DFT results

| Compound | Case | Method | Remark | Result |
|---|---|---|---|---|
| non-crystalline In–Ga–Zn oxide with [In]:[Ga]:[Zn] = 1:3:2 | O atom (neighbours Ga at 1.83 Å (which has 4 O), Zn at 2.03 Å (5 O), In at 2.14 Å (5 O)), defect-free, melt-quenched sample 6, broadened by 1 eV, energy scale aligned to the experimental peak of ZnO | r2SCAN with a full core hole | such values missed their lab check; a learned potential made the glass | onset of the O K-edge absorption (where the cross-section reaches 0.25 Mb) 531.50 eV; centroid of the O K-edge absorption (over 528 to 548 eV) 538.27 eV; peak energy of the O K-edge absorption (1st of 3 peaks) 533.5 eV; peak energy of the O K-edge absorption (2nd of 3 peaks) 536.7 eV; peak energy of the O K-edge absorption (3rd of 3 peaks) 541.1 eV |
| amorphous In-Ga-Zn oxide (In:Ga:Zn = 1:4:1) | O atom (neighbours Ga at 1.91 Å (which has 5 O), Zn at 2.12 Å (4 O), In at 2.12 Å (5 O), In at 2.37 Å (6 O); 2.41 Å from the defect) at an O vacancy (charge +2; the missing O was bonded to 2 Ga and 1 Zn; nearest metals Ga at 1.9 Å, Zn at 2.1 Å, Ga at 2.6 Å, Ga at 3.4 Å and Ga at 3.4 Å), 1 eV broadening, energy scale calibrated to ZnO's measured peak | r2SCAN with half a core hole | such values missed their lab check; a learned potential made the glass; includes a lasting rearrangement of the glass | onset of the O K-edge absorption (where the cross-section reaches 0.25 Mb) 531.83 eV; centroid of the O K-edge absorption (over 528 to 548 eV) 538.70 eV; peak energy of the O K-edge absorption (1st of 3 peaks) 534.8 eV; peak energy of the O K-edge absorption (2nd of 3 peaks) 538.4 eV; peak energy of the O K-edge absorption (3rd of 3 peaks) 542.2 eV |
| non-crystalline In–Ga–Zn oxide with [In]:[Ga]:[Zn] = 3:2:1 | O atom (neighbours Ga at 1.83 Å (which has 3 O), Ga at 1.88 Å (4 O), Zn at 2.01 Å (4 O); 1.74 Å from the defect) at an O vacancy (charge 0; the missing O was bonded to 1 In, 1 Ga and 1 Zn; nearest metals Zn at 2.1 Å, In at 2.3 Å, Ga at 2.5 Å, Ga at 2.6 Å and Zn at 3.2 Å), spectral broadening 1 eV, measured ZnO peak used as the energy calibration standard | LAK with a full core hole on r2SCAN geometries | such values missed their lab check; a learned potential made the glass | onset of the O K-edge absorption (where the cross-section reaches 0.25 Mb) 531.89 eV; centroid of the O K-edge absorption (over 528 to 548 eV) 539.19 eV; peak energy of the O K-edge absorption (1st of 4 peaks) 534.8 eV; peak energy of the O K-edge absorption (2nd of 4 peaks) 536.9 eV; peak energy of the O K-edge absorption (3rd of 4 peaks) 540.7 eV; peak energy of the O K-edge absorption (4th of 4 peaks) 544.0 eV |
| amorphous In-Ga-O with In:Ga = 2:1 | O atom (neighbours In at 2.07 Å (which has 7 O), In at 2.20 Å (6 O), In at 2.22 Å (6 O), In at 2.44 Å (6 O)), defect-free, melt-quenched sample 8, broadened by 1 eV, energy scale aligned to the experimental peak of ZnO | r2SCAN with a full core hole | such values missed their lab check; a learned potential made the glass | onset of the O K-edge absorption (where the cross-section reaches 0.25 Mb) 531.18 eV; centroid of the O K-edge absorption (over 528 to 548 eV) 538.37 eV; peak energy of the O K-edge absorption (1st of 3 peaks) 532.8 eV; peak energy of the O K-edge absorption (2nd of 3 peaks) 537.2 eV; peak energy of the O K-edge absorption (3rd of 3 peaks) 539.4 eV |
| amorphous Ga-Zn-O with Ga:Zn = 2:1 | O atom (neighbours Ga at 1.84 Å (which has 4 O), Ga at 1.87 Å (4 O), Zn at 1.93 Å (4 O)), defect-free, melt-quenched sample 5, broadened by 1 eV, energy scale aligned to the experimental peak of ZnO | r2SCAN with a full core hole | such values missed their lab check; a learned potential made the glass | onset of the O K-edge absorption (where the cross-section reaches 0.25 Mb) 532.64 eV; centroid of the O K-edge absorption (over 528 to 548 eV) 538.84 eV; peak energy of the O K-edge absorption (1st of 2 peaks) 534.1 eV; peak energy of the O K-edge absorption (2nd of 2 peaks) 538.0 eV |
| amorphous Ga-Zn-O with Ga:Zn = 5:1 | O atom (neighbours Ga at 1.85 Å (which has 4 O), Ga at 1.92 Å (4 O), Ga at 1.97 Å (4 O); 1.42 Å from the defect) at an O vacancy (charge +2; the missing O was bonded to 3 Ga; nearest metals Ga at 2.0 Å, Ga at 2.2 Å, Ga at 2.2 Å, Ga at 3.1 Å and Ga at 3.6 Å), spectral broadening 1 eV, measured ZnO peak used as the energy calibration standard | r2SCAN with half a core hole | such values missed their lab check; a learned potential made the glass | onset of the O K-edge absorption (where the cross-section reaches 0.25 Mb) 532.87 eV; centroid of the O K-edge absorption (over 528 to 548 eV) 539.24 eV; peak energy of the O K-edge absorption (1st of 3 peaks) 536.0 eV; peak energy of the O K-edge absorption (2nd of 3 peaks) 539.0 eV; peak energy of the O K-edge absorption (3rd of 3 peaks) 541.0 eV |
| non-crystalline In–Ga–Zn oxide with [In]:[Ga]:[Zn] = 1:2:1 | O atom (neighbours Ga at 1.85 Å (which has 4 O), Zn at 1.96 Å (4 O), In at 2.21 Å (6 O)), defect-free, melt-quenched sample 7, broadened by 1 eV, energy scale aligned to the experimental peak of ZnO | r2SCAN with half a core hole | such values missed their lab check; a learned potential made the glass | onset of the O K-edge absorption (where the cross-section reaches 0.25 Mb) 532.16 eV; centroid of the O K-edge absorption (over 528 to 548 eV) 538.44 eV; peak energy of the O K-edge absorption (1st of 2 peaks) 534.6 eV; peak energy of the O K-edge absorption (2nd of 2 peaks) 537.0 eV |
| amorphous In-Ga-O with In:Ga = 1:2 | O atom (neighbours Ga at 1.86 Å (which has 4 O), Ga at 1.88 Å (4 O), In at 2.10 Å (6 O); 2.23 Å from the defect) at an O vacancy (charge 0; the missing O was bonded to 3 In and 1 Ga; nearest metals In at 1.7 Å, Ga at 2.1 Å, In at 2.3 Å, In at 2.4 Å and Ga at 3.0 Å), spectral broadening 1 eV, measured ZnO peak used as the energy calibration standard | LAK with a full core hole on r2SCAN geometries | such values missed their lab check; a learned potential made the glass | onset of the O K-edge absorption (where the cross-section reaches 0.25 Mb) 532.50 eV; centroid of the O K-edge absorption (over 528 to 548 eV) 538.83 eV; peak energy of the O K-edge absorption (1st of 3 peaks) 534.9 eV; peak energy of the O K-edge absorption (2nd of 3 peaks) 538.7 eV; peak energy of the O K-edge absorption (3rd of 3 peaks) 546.2 eV |